First-principles data

With transition-state theory on r²SCAN+rVV10, we obtain for the reaction N-H* + MoCl5 → N-MoCl4* + HCl on AlN(0001), with NH2 on three in four of the top Al atoms and NH3 on the rest (1.00 nm² cell, gas at 10 Pa) (remark: this method missed its lab check on sticking probabilities; a lower path may exist; a proton moves first, over the path's highest saddle; other bonds change too; the polar slab has an unscreened field) a log10 of the reverse rate constant in s⁻¹ (250 °C) of -3.0 and a log10 of the reaction probability per collision (250 °C) of -3.2.